Simulation summary

At the PET-OMat-S (machine-learned potential) level, antiperovskite Mn3HgN [Pm-3m] (remark: not the ground state) shows a min. optical phonon freq. at Γ (imag. as negative) of 138.1 1/cm. According to MACE-MPA-0 (machine-learned potential), SnNbZr [I4/mmm, no. 139] (+3% biaxial strain in (110), no Poisson relaxation) has a min. optical phonon freq. at Γ (imag. as negative) of 72.54 1/cm. According to r²SCAN, Al₂InAs₂P [P3m1, no. 156] has a min. optical phonon freq. at Γ (imag. as negative) of 54.97 1/cm. At the HISS level, L12 ZrAl3 [Pm-3m] shows a min. optical phonon freq. at Γ (imag. as negative) of 227.6 1/cm. At the SevenNet-0 (machine-learned potential) level, InMn [P6/mmm, no. 191] ([112̄0] axis strained uniaxially by +2%) shows a min. optical phonon freq. at Γ (imag. as negative) of 45.07 1/cm. According to PBEsol, ScRb₂CsP₂O₈ [P3̄m1, no. 164] has a min. optical phonon freq. at Γ (imag. as negative) of 38.69 1/cm, an average high-frequency dielectric constant of 3.115, a static refractive index n(0) averaged over directions of 1.765 and a n_e − n_o of -0.056. At the SevenNet-0 (machine-learned potential) level, Ta4FeCo [I422] (+1.5% shear strain between [110] and [001]) shows a min. optical phonon freq. at Γ (imag. as negative) of 81.13 1/cm. At the r²SCAN+D3(BJ) level, NiIrCa₂ [R3m, no. 160] (in the Sr₂IrNi lattice) shows a min. optical phonon freq. at Γ (imag. as negative) of 121.4 1/cm.